First-principles data

1. Sr3InRhO6 in R-3c, rhombohedral: r2SCAN one-dimensional r.m.s. amplitude of vibration of strontium atoms at 298 K 0.075 Å, one-dimensional r.m.s. amplitude of vibration of indium atoms at 298 K 0.066 Å, one-dimensional r.m.s. amplitude of vibration of rhodium atoms at 298 K 0.055 Å, one-dimensional r.m.s. amplitude of vibration of oxygen atoms at 298 K 0.080 Å
2. Nd2O2Te in I4/mmm, tetragonal: r2SCAN one-dimensional r.m.s. amplitude of vibration of neodymium atoms at 298 K 0.075 Å, one-dimensional r.m.s. amplitude of vibration of oxygen atoms at 298 K 0.082 Å, one-dimensional r.m.s. amplitude of vibration of tellurium atoms at 298 K 0.104 Å
3. cubic HgF2: r2SCAN one-dimensional r.m.s. amplitude of vibration of mercury atoms at 298 K 0.099 Å, one-dimensional r.m.s. amplitude of vibration of fluorine atoms at 298 K 0.137 Å
4. Cs3NbSe4 in Pnma: r2SCAN+rVV10 one-dimensional r.m.s. amplitude of vibration of cesium atoms at 298 K 0.184 Å, one-dimensional r.m.s. amplitude of vibration of niobium atoms at 298 K 0.138 Å, one-dimensional r.m.s. amplitude of vibration of selenium atoms at 298 K 0.174 Å
5. MnCO3 in P2/c, monoclinic: r2SCAN+U one-dimensional r.m.s. amplitude of vibration of manganese atoms at 298 K 0.088 Å, one-dimensional r.m.s. amplitude of vibration of carbon atoms at 298 K 0.082 Å, one-dimensional r.m.s. amplitude of vibration of oxygen atoms at 298 K 0.105 Å
6. La2MnGaO6 in P21/c, monoclinic: r2SCAN+U one-dimensional r.m.s. amplitude of vibration of lanthanum atoms at 298 K 0.072 Å, one-dimensional r.m.s. amplitude of vibration of manganese atoms at 298 K 0.060 Å, one-dimensional r.m.s. amplitude of vibration of gallium atoms at 298 K 0.061 Å, one-dimensional r.m.s. amplitude of vibration of oxygen atoms at 298 K 0.084 Å
7. Ba2CuScO4 in P4/mmm, tetragonal: r2SCAN one-dimensional r.m.s. amplitude of vibration of barium atoms at 298 K 0.088 Å, one-dimensional r.m.s. amplitude of vibration of copper atoms at 298 K 0.094 Å, one-dimensional r.m.s. amplitude of vibration of scandium atoms at 298 K 0.075 Å, one-dimensional r.m.s. amplitude of vibration of oxygen atoms at 298 K 0.104 Å
8. TlF3 in Pnma, orthorhombic: r2SCAN one-dimensional r.m.s. amplitude of vibration of thallium atoms at 298 K 0.084 Å, one-dimensional r.m.s. amplitude of vibration of fluorine atoms at 298 K 0.111 Å
9. RhPTe in P213, cubic: r2SCAN one-dimensional r.m.s. amplitude of vibration of rhodium atoms at 298 K 0.056 Å, one-dimensional r.m.s. amplitude of vibration of phosphorus atoms at 298 K 0.063 Å, one-dimensional r.m.s. amplitude of vibration of tellurium atoms at 298 K 0.058 Å
10. Na3Al(HPO4)(PO4)(OH) in C2/m: r2SCAN one-dimensional r.m.s. amplitude of vibration of sodium atoms at 298 K 0.156 Å, one-dimensional r.m.s. amplitude of vibration of aluminum atoms at 298 K 0.074 Å, one-dimensional r.m.s. amplitude of vibration of hydrogen atoms at 298 K 0.156 Å, one-dimensional r.m.s. amplitude of vibration of phosphorus atoms at 298 K 0.077 Å, one-dimensional r.m.s. amplitude of vibration of oxygen atoms at 298 K 0.100 Å
11. Hf3Ni2Si3 in Cmcm: r2SCAN one-dimensional r.m.s. amplitude of vibration of hafnium atoms at 298 K 0.059 Å, one-dimensional r.m.s. amplitude of vibration of nickel atoms at 298 K 0.073 Å, one-dimensional r.m.s. amplitude of vibration of silicon atoms at 298 K 0.066 Å
12. Y3BiO3 in C2/m, monoclinic: r2SCAN one-dimensional r.m.s. amplitude of vibration of yttrium atoms at 298 K 0.078 Å, one-dimensional r.m.s. amplitude of vibration of bismuth atoms at 298 K 0.084 Å, one-dimensional r.m.s. amplitude of vibration of oxygen atoms at 298 K 0.090 Å
13. cotunnite-type PbBr2 in Pnma, orthorhombic: r2SCAN+rVV10 one-dimensional r.m.s. amplitude of vibration of lead atoms at 298 K 0.163 Å, one-dimensional r.m.s. amplitude of vibration of bromine atoms at 298 K 0.143 Å
14. CaNiGa2 in Cmcm, orthorhombic: r2SCAN one-dimensional r.m.s. amplitude of vibration of calcium atoms at 298 K 0.098 Å, one-dimensional r.m.s. amplitude of vibration of nickel atoms at 298 K 0.086 Å, one-dimensional r.m.s. amplitude of vibration of gallium atoms at 298 K 0.095 Å
15. NiTi3V2(PO4)6 in R3, rhombohedral: r2SCAN+U one-dimensional r.m.s. amplitude of vibration of nickel atoms at 298 K 0.070 Å, one-dimensional r.m.s. amplitude of vibration of titanium atoms at 298 K 0.063 Å, one-dimensional r.m.s. amplitude of vibration of vanadium atoms at 298 K 0.070 Å, one-dimensional r.m.s. amplitude of vibration of phosphorus atoms at 298 K 0.063 Å, one-dimensional r.m.s. amplitude of vibration of oxygen atoms at 298 K 0.093 Å
16. Zn2Mo3O8 in P63mc, hexagonal: r2SCAN+U one-dimensional r.m.s. amplitude of vibration of zinc atoms at 298 K 0.073 Å, one-dimensional r.m.s. amplitude of vibration of molybdenum atoms at 298 K 0.055 Å, one-dimensional r.m.s. amplitude of vibration of oxygen atoms at 298 K 0.071 Å
17. Ag3CuIn4Te8 in P-4, tetragonal: r2SCAN+rVV10 one-dimensional r.m.s. amplitude of vibration of silver atoms at 298 K 0.178 Å, one-dimensional r.m.s. amplitude of vibration of copper atoms at 298 K 0.151 Å, one-dimensional r.m.s. amplitude of vibration of indium atoms at 298 K 0.134 Å, one-dimensional r.m.s. amplitude of vibration of tellurium atoms at 298 K 0.131 Å
18. α-Hg2MoO4: r2SCAN+rVV10 one-dimensional r.m.s. amplitude of vibration of mercury atoms at 298 K 0.125 Å, one-dimensional r.m.s. amplitude of vibration of molybdenum atoms at 298 K 0.093 Å, one-dimensional r.m.s. amplitude of vibration of oxygen atoms at 298 K 0.120 Å
19. Ag2BeSiTe4 in I-4, tetragonal: r2SCAN+rVV10 one-dimensional r.m.s. amplitude of vibration of silver atoms at 298 K 0.161 Å, one-dimensional r.m.s. amplitude of vibration of beryllium atoms at 298 K 0.125 Å, one-dimensional r.m.s. amplitude of vibration of silicon atoms at 298 K 0.105 Å, one-dimensional r.m.s. amplitude of vibration of tellurium atoms at 298 K 0.117 Å
20. SrMgAsF in P4/nmm, tetragonal: r2SCAN one-dimensional r.m.s. amplitude of vibration of strontium atoms at 298 K 0.100 Å, one-dimensional r.m.s. amplitude of vibration of magnesium atoms at 298 K 0.096 Å, one-dimensional r.m.s. amplitude of vibration of arsenic atoms at 298 K 0.091 Å, one-dimensional r.m.s. amplitude of vibration of fluorine atoms at 298 K 0.106 Å
21. HoHO in F-43m, cubic: r2SCAN one-dimensional r.m.s. amplitude of vibration of holmium atoms at 298 K 0.060 Å, one-dimensional r.m.s. amplitude of vibration of oxygen atoms at 298 K 0.072 Å, one-dimensional r.m.s. amplitude of vibration of hydrogen atoms at 298 K 0.129 Å
22. In2SnS in I-42d, tetragonal: r2SCAN+rVV10 one-dimensional r.m.s. amplitude of vibration of indium atoms at 298 K 0.136 Å, one-dimensional r.m.s. amplitude of vibration of tin atoms at 298 K 0.133 Å, one-dimensional r.m.s. amplitude of vibration of sulfur atoms at 298 K 0.118 Å
23. Sr7Y6SF30 in R-3, rhombohedral: r2SCAN one-dimensional r.m.s. amplitude of vibration of strontium atoms at 298 K 0.106 Å, one-dimensional r.m.s. amplitude of vibration of yttrium atoms at 298 K 0.070 Å, one-dimensional r.m.s. amplitude of vibration of sulfur atoms at 298 K 0.088 Å, one-dimensional r.m.s. amplitude of vibration of fluorine atoms at 298 K 0.109 Å
24. full-Heusler Fe2TaAl: r2SCAN one-dimensional r.m.s. amplitude of vibration of iron atoms at 298 K 0.052 Å, one-dimensional r.m.s. amplitude of vibration of tantalum atoms at 298 K 0.047 Å, one-dimensional r.m.s. amplitude of vibration of aluminum atoms at 298 K 0.059 Å